CsLaTi₂O₆ in C2/m / HSE06 hybrid DFT / mean distance between the cesium site and the 4 closest atoms: 2.869 Å